Calculated properties

r2SCAN predicts that Re migration by the vacancy mechanism in RuAl [Pm-3m] (starting from Re on Ru's site and a vacancy of Ru, whose lowest pair has Re moved to Al's site) (remark: not checked against measurements; an upper bound; activation energies built on it missed their lab check) has a migration barrier in all three dimensions of 2.40 eV and a highest saddle-point energy for solute jumps, relative to the most stable solute–vacancy pair of 2.29 eV. optB86b-vdW on r²SCAN geometries gives vacancy-mediated Pt diffusion in TiSi2 [Cmcm, orthorhombic] (Si-site substitution plus Si vacancy, a < c < b cell convention) (remark: not checked against measurements; activation energies built on it missed their lab check) an activation energy for migration within the (010) plane of 1.23 eV, an Em (3D), upper bound of 2.45 eV and a highest saddle-point energy for solute jumps, relative to the most stable solute–vacancy pair of 1.23 eV. PBEsol predicts that diffusion of the interstitial N along the coincidence interface of RhAl(110) with O-terminated α-quartz SiO2(0001) (10:6 coincidence cell, rotation angle 0°, SiO2 strained by 0.9% and -1.1%) (remark: the same calculation in r2SCAN missed its lab check; an idealized interface; metastable, as the host can rebuild around the defect) has an energy barrier to migration along [001] of 2.39 eV, an energy barrier to migration along [1-10] of 2.28 eV, a lowest-direction migration energy relative to bulk of 2.16 eV and a migration barrier in the easiest direction minus the bulk's, plus the segregation energy of -1.10 eV. r2SCAN gives interstitial diffusion of Al along the (11-21) twin boundary of WC-type TaN (remark: not checked against measurements; some host atoms leave their sites in the lowest form) an energy barrier to migration along [11-2-6] of 3.79 eV. optB86b-vdW on r²SCAN geometries predicts that Rh migration by the interstitial mechanism in MoC [P-6m2] (remark: not checked against measurements) has an activation energy for migration within the (001) plane of 1.00 eV, an Em (3D), upper bound of 2.92 eV, a formation energy of the highest transition state for Rh migration, referenced to bulk Rh of 9.85 eV, an energy of the true interstitial relative to the lowest-energy configuration, in which it occupies a host site of 0.38 eV and an activation energy for migration as a true interstitial, with no stop on a host atom's site of 2.53 eV. r2SCAN gives the vacancy left by removing one Si atom from the Si-terminated (101) surface of ThSi2-type LaSi2 (lowest-energy surface reconstruction found within the (1×1) cell) (remark: this method missed its lab check on pure metals' adatoms; this form of the face wouldn't be stable in equilibrium) a migration energy barrier in the [010] direction of 0.64 eV. RPBE on r²SCAN geometries gives interstitial Mg diffusion in Ni3Si [Pm-3m, cubic] (remark: not checked against measurements) a migration barrier in all three dimensions of 1.62 eV and a formation energy of the highest transition state for Mg migration, referenced to bulk Mg of 5.13 eV. r2SCAN predicts that interstitial Sn diffusion in IrSi [Pnma, orthorhombic] (cell setting with b < a < c) (remark: not checked against measurements) has an activation energy for migration in the [010] direction of 2.44 eV, a migration barrier in all three dimensions of 2.68 eV and a formation energy of the highest transition state for Sn migration, referenced to bulk Sn of 5.18 eV. r2SCAN predicts that vacancy-mediated Li diffusion in OsAl [Pm-3m, cubic] (substitutional on the Al site, paired with V_Al) (remark: not checked against measurements; a lower, disordered structure isn't counted; a lower path may be missing; activation energies built on it missed their lab check) has a migration barrier in all three dimensions of 3.48 eV and a highest saddle-point energy for solute jumps, relative to the most stable solute–vacancy pair of 3.48 eV. r2SCAN gives interstitial In diffusion in WN [Pm-3m, cubic] (remark: not checked against measurements) a migration barrier in all three dimensions of 5.66 eV and a formation energy of the highest transition state for In migration, referenced to bulk In of 10.06 eV. r2SCAN gives Y migration by the vacancy mechanism in AuAl2 [Fm-3m] (on Al's site, paired with a vacancy of Al) (remark: not checked against measurements; activation energies built on it missed their lab check) a migration barrier in all three dimensions of 1.21 eV and a highest saddle-point energy for solute jumps, relative to the most stable solute–vacancy pair of 0.08 eV. PBEsol on r²SCAN geometries predicts that interstitial Li diffusion in HfB2 [P6/mmm, hexagonal] (remark: not checked against measurements) has an activation energy for migration within the (001) plane of 0.73 eV and a migration barrier in all three dimensions of 1.74 eV. r2SCAN gives diffusion of the pair of substitutional B and a vacancy on Si sites along the Σ11 (113)[1-10] symmetric tilt grain boundary in fluorite CoSi2 (remark: not checked against measurements; a lower path may exist) an energy barrier to migration along [1-10] of 2.12 eV, an energy barrier to migration along [33-2] of 2.81 eV, a lowest-direction migration energy relative to bulk of 0.71 eV and a migration barrier in the easiest direction minus the bulk's, plus the segregation energy of -1.59 eV. optB86b-vdW on r²SCAN geometries predicts that vacancy-mediated Na diffusion in Ni2Si [Pnma, orthorhombic] (replacing nickel, paired with a nickel vacancy, b the shortest and c the longest axis) (remark: not checked against measurements; activation energies built on it missed their lab check) has an activation energy for migration in the [100] direction of 1.43 eV, an in-plane (001) migration barrier, upper bound of 1.64 eV, an Em (3D), upper bound of 1.81 eV and a highest saddle-point energy for solute jumps, relative to the most stable solute–vacancy pair of 1.16 eV. HSE06 gives interstitial Br diffusion in hexagonal La2O3 (path: the lowest for long-range travel within one plane, charge -1) (remark: not checked against measurements) an Em of 1.06 eV, a volume of migration, defined as +∂Em/∂p of 2.5 Å³, a dE_m/dε for in-plane biaxial strain, (001) plane (ε > 0 in tension) of 123 meV/%, a minimum strain derivative of the migration barrier over orientations, uniaxial stress along [100] (tensile strain positive) of -71 meV/% and a max. dE_m/dε over orientations (uniaxial stress ∥ [100], tensile ε > 0) of 182 meV/%. PBEsol on r²SCAN geometries predicts that vacancy-mediated Pd diffusion in PtAl2 [Fm-3m, cubic] (substitutional on the Al site, paired with V_Al) (remark: not checked against measurements; activation energies built on it missed their lab check) has a migration barrier in all three dimensions of 1.50 eV and a highest saddle-point energy for solute jumps, relative to the most stable solute–vacancy pair of 1.50 eV.